Calculated properties

cubic CoFeVTi (F$\bar{4}$3m, cubic), (001) in-plane biaxial strain of +1.6% by r2SCAN (remark: doubtful) -> calculated band-gap energy 0.00 eV
stannite-type HgCu$_2$GeS$_4$ by LDA (remark: doubtful: the gap is so narrow that the bands may be crossed or inverted) -> calculated band-gap energy 0.03 eV; vs lab value: HgCu2GeS4 (high-temperature orthorhombic, Pmn21): band gap 1.6 eV
trigonal Ba$_3$OS$_2$ (P$\bar{3}$m1, trigonal), P3m1 configuration, 17% heteroatomic pairs by PBEsol+D3 -> calculated band-gap energy 2.04 eV
trigonal WTaHf$_2$S$_8$ (P3m1, trigonal) by HSE06 -> calculated band-gap energy 0.00 eV
orthorhombic Cd$_4$Pt (Ccce, orthorhombic) by HSE06 -> calculated band-gap energy 0.00 eV
hexagonal magnesium monosulfide (MgS) (P6$_3$mc, hexagonal) by HSE06 -> calculated band-gap energy 4.55 eV
orthorhombic TaRbH$_6$ (Cmme, orthorhombic), 2.5 GPa by rVV10 -> calculated band-gap energy 0.00 eV
Na3VTe4 (I-43m) by GW (G₀W₀@r2SCAN) -> calculated band-gap energy 1.11 eV
cubic BiHgSrNa (F$\bar{4}$3m, cubic), (001) in-plane biaxial strain of -4.5% by HSE03 -> calculated band-gap energy 0.33 eV
Co2CrGaO6 (R3), +0.8% biaxial strain in the (0001) plane by HSE03 -> calculated band-gap energy 2.52 eV
Ti2SnS3Se3 (P3m1), -1.5% uniaxial strain along [1-100] by HSE06 -> calculated band-gap energy 0.00 eV
tetragonal InZr$_2$Ge (P4/mmm, tetragonal) by PBEsol -> calculated band-gap energy 0.00 eV
orthorhombic Ga$_3$Sr$_4$Si (Pmm2, orthorhombic) by AM05 -> calculated band-gap energy 0.00 eV
In6AsSb5 (Pmm2), on the lattice of Ga6AsSb5 by PBEsol -> calculated band-gap energy 0.31 eV
monoclinic SnHgLi$_2$S$_2$Te$_2$ (C2, monoclinic), +5.4% shear deformation between [010] and [001] by r2SCAN -> calculated band-gap energy 1.41 eV
monoclinic SnZnAg$_2$Se$_3$Te (Cm, monoclinic) by N12 -> calculated band-gap energy 0.00 eV